Computed values

According to r2SCAN, the Ga_Ni defect (11-fold site) in Ni2Ge (dinickel germanide) [No. 194] (1/24 substitution) has an electronic density of states near the Fermi level (within about 0.4 eV) of 0.524 states/eV per atom.

At the HSE06 level, the (110) surface plane of Ti3FeN (titanium iron nitride) [No. 63] (5.7 Å thick layer) shows a work function Φ of 2.96 eV.

At the MACE-MPA-0 (machine-learned potential) level, the Ca_Sr defect in Sr2AgAuO4 (strontium silver gold oxide) [No. 12] (1/6 substitution) shows an energy of substitution of -0.08 eV.

According to PBEsol, the (110) surface plane of intermetallic NbCo2Cu [No. 225] (10.2 Å thick layer) has a γ_surf of 2.64 J m-2.

At the PET-OMat-S (machine-learned potential) level, the Bi_Sn defect (site 1 of 3) in intermetallic Ca2IrPd3Sn4 [No. 115] (1/16 substitution) shows an energy of substitution of 0.49 eV.

According to MACE-MPA-0 (machine-learned potential), the neutral Te_Sc defect (site 1 of 2) in Sc4C2SbTe [No. 187] (32-atom simulation cell, with respect to the elemental phases) has a ΔE_f of 3.32 eV.

According to HSE06, the (110) surface plane of intermetallic W2PtPd3 [No. 25] (6.8 Å thick layer) has a work function Φ of 5.18 eV.

At the PBEsol level, the Bi_Ge defect in Sc4Ge2O [No. 139] (1/10 substitution) shows an electronic density of states near the Fermi level (within about 0.4 eV) of 0.780 states/eV per atom.

According to HISS, the (100) surface plane of HfTaSi (hafnium tantalum silicide) [No. 129] (7.6 Å thick layer) has a theoretical energy band gap of 0.00 eV.

At the HSE06 level, the Zr_Ti defect (site 3 of 3) in HfTi3Al2C2 (hafnium titanium aluminum carbide) [No. 156] (1/12 substitution) shows an energy of substitution of 0.26 eV.

At the HSE06 level, the Pb_In defect (site 4 of 4) in In2SiO5 [No. 2] (1/8 substitution) (remark: doubtful: a hybrid seldom loses a moment, so this one has probably kept a false state from its start) shows a theoretical maximum bandgap in the neighbourhood of the Fermi energy of 2.102 eV, a theoretical energy gap between occupied and unoccupied states of 0.000 eV, a net spin magnetisation per cell of 0.000 Bohr magnetons and a largest atomic spin magnetic moment of 0.000 Bohr magnetons.

According to PBEsol, the (110) surface plane of intermetallic Mn5Fe2Ni3 [No. 123] (4.0 Å thick layer) has a theoretical energy band gap of 0.00 eV.

According to r2SCAN+D3(BJ)-ATM, the (100) surface plane of intermetallic Pt2AuGa2 [No. 127] (14.8 Å thick layer) has an electronic density of states near the Fermi level (within about 0.2 eV) of 0.246 states/eV per atom.

At the r2SCAN+rVV10 level, an ultrathin sheet of Hf3Ta2Se10 (hafnium tantalum selenide) [No. 12] (layer count 2) shows an electronic density of states near the Fermi level (within about 0.2 eV) of 0.311 states/eV per atom.

At the HSEsol level, the (11-20) surface plane of Ca4MgTe5 (calcium magnesium telluride) [No. 166] (6.6 Å thick layer) shows an ionisation energy of 4.46 eV.

According to HSE06, the (11-20) surface of Rb3OI [P63/mmc] (7.7 Å film) has a γ_surf of 0.10 J m-2.